According to LDA, a neutral platinum monovacancy (V_Pt) in Sc-Hf-Pt compound ScHf₂Pt₂ in P4/mbm (30-site supercell) has a mean density of states in a window of roughly ±0.4 eV centred on E_F of 1.043 states/eV per atom.
According to PBEsol, substitutional gallium on the aluminum site (Ga_Al) (site 3 of 3) in La-Co-Al compound La₂CoAl₈ in Cmmm (1/24 substitution) has a mean density of states in a window of roughly ±0.4 eV centred on E_F of 0.364 states/eV per atom.
According to mBEEF, CoRaTeO₆ in P312 has a mean density of states in a window of roughly ±0.4 eV centred on E_F of 0.330 states/eV per atom, a spin polarization near the Fermi level of -91.84 % and a largest single-site spin moment (m_max) of 0.616 Bohr magnetons.
At the r2SCAN level, a neutral carbon monovacancy (V_C) (next to 6 Nb) in niobium chromium aluminum carbide (Nb₃CrAl₂C₂) in P3m1 (32-site supercell) shows a mean density of states in a window of roughly ±0.4 eV centred on E_F of 0.467 states/eV per atom.
At the revTPSS level, substitutional nickel on the germanium site (Ni_Ge) in tungsten germanide (WGe₂) in I4/mmm (doped with 25% nickel) shows a mean density of states in a window of roughly ±0.4 eV centred on E_F of 0.837 states/eV per atom.
At the MGGAC level, substitutional magnesium on the titanium site (Mg_Ti) in cubic Al₃Ti (1/8 substitution) shows a mean density of states in a window of roughly ±0.4 eV centred on E_F of 0.487 states/eV per atom.
According to PBEsol, substitutional germanium on the silicon site (Ge_Si) in strontium platinum copper silicide (SrPt₂CuSi₂) in P3̄m1 (1/8 substitution) (remark: doubtful: it relaxed to a cell whose proportions differ from the given one's by over 8%) has a mean density of states in a window of roughly ±0.4 eV centred on E_F of 0.352 states/eV per atom.
According to optB88-vdW, a neutral barium monovacancy (V_Ba) in barium magnesium germanide (Ba₂Mg₆Ge₃) in P31m (33-site supercell) has a mean density of states in a window of roughly ±0.4 eV centred on E_F of 0.352 states/eV per atom.
At the AM05 level, scandium hafnium tantalum carbide (Sc₂HfTaC₄) in P2/m shows a mean density of states in a window of roughly ±0.4 eV centred on E_F of 0.322 states/eV per atom.
At the HSE06 level, cobalt aluminum germanide (Co₂Al₂Ge) in P3̄m1 shows a mean density of states in a window of roughly ±0.4 eV centred on E_F of 0.448 states/eV per atom.
At the TPSS level, a neutral titanium monovacancy (v_Ti) (site 2 of 2) in titanium vanadium molybdenum nitride (Ti₂VMo₅N₄) in Pmm2 (24-site supercell) shows a mean density of states in a window of roughly ±0.4 eV centred on E_F of 0.599 states/eV per atom.
At the r2SCAN level, silver copper tin selenide (Ag₂CuSnSe₄) in I4̄ shows a mean density of states in a window of roughly ±0.4 eV centred on E_F of 0.546 states/eV per atom.
At the r2SCAN level, substitutional tin on the indium site (Sn_In) in Mg-Ti-Rh-In compound Mg₂TiRh₄In in P4/mmm (1/4 substitution) shows a mean density of states in a window of roughly ±0.4 eV centred on E_F of 0.245 states/eV per atom.
At the HSE06 level, the Zr-Ta-Fe compound Zr₂Ta₃Fe in R3̄m shows a mean density of states in a window of roughly ±0.4 eV centred on E_F of 0.560 states/eV per atom.
At the SOGGA level, SnAg₂SbTe₄ in P2/m shows a mean density of states in a window of roughly ±0.4 eV centred on E_F of 0.332 states/eV per atom.
According to PBEsol, substitutional zinc on the palladium site (Zn_Pd) (next to 8 Zr) in Hf-Zr-Pd compound HfZr₃Pd₂ in P4mm (1/8 substitution) has a mean density of states in a window of roughly ±0.4 eV centred on E_F of 0.716 states/eV per atom.
At the SOGGA level, Cu₃SbS₄ in Pmn2₁ shows a mean density of states in a window of roughly ±0.4 eV centred on E_F of 0.263 states/eV per atom.
According to PBEsol, substitutional fluorine on the carbon site (F_C) (next to 3 Hf and 3 Zr) in Zr₃Hf₂C₂N₃ in R3m (1/8 substitution) has a mean density of states in a window of roughly ±0.4 eV centred on E_F of 0.285 states/eV per atom.
At the r²SCAN+D3(BJ) level, neutral selenium on the tungsten site (Se_W) (next to 4 S and 2 Se) in W₃NbS₂Se₆ in Imm2 (24-site supercell) shows a mean density of states in a window of roughly ±0.4 eV centred on E_F of 0.201 states/eV per atom.
According to HSE06, Ga₄PBi₂Sb in P4̄2m has a mean density of states in a window of roughly ±0.4 eV centred on E_F of 0.033 states/eV per atom.
At the PBEsol level, substitutional lithium on the aluminum site (Li_Al) in cobalt aluminum silicide (Co₂AlSi₂) in P3̄m1 (1/6 substitution) shows a mean density of states in a window of roughly ±0.4 eV centred on E_F of 0.422 states/eV per atom.
At the PBEsol level, substitutional zirconium on the titanium site (Zr_Ti) in titanium cobalt silicide (Ti₂Co₃Si) in P6₃/mmc (1/12 substitution) shows a mean density of states in a window of roughly ±0.4 eV centred on E_F of 1.053 states/eV per atom.
At the r²SCAN+D3(BJ) level, neutral rhodium on the palladium site (Rh_Pd) in Ru-Rh-Pd compound RuRh₅Pd₂ in I4/mmm (32-site supercell) shows a mean density of states in a window of roughly ±0.4 eV centred on E_F of 1.232 states/eV per atom.
According to HSE06, In substituting for Sn in Ni3Sn in P63/mmc (1 in 6) (remark: doubtful: the average over energy may be far from the value at the Fermi level itself, and can even change the other way) has a mean density of states in a window of roughly ±0.4 eV centred on E_F of 0.411 states/eV per atom.